DFT results

ordered Si0.5Ge0.1Sn0.4 (I-4m2), at 8 GPa | SCAN | computed band gap: 0.4 eV
B2GaInN4 (I-42m) | DFT (r2SCAN) (remark: without LO-TO splitting) | highest zone-center phonon frequency: 907 cm-1
AlMgPd2 (Fm-3m) | DFT (r2SCAN) | density of states within about 0.2 eV of the Fermi level: 0.359 states/eV per atom | shear modulus (Hill average): 45.42 GPa | Young's modulus (Hill average): 122.9 GPa | elastic constant C11: 166.7 GPa | elastic constant C12: 124.8 GPa | elastic constant C44: 75.76 GPa
BIn2P3 (I-4m2), -1.5% (001) biaxial strain | DFT-LDA | energy relative to the unstrained cell: 3.877 meV/atom | mean in-plane stress, positive in tension: -2.079 GPa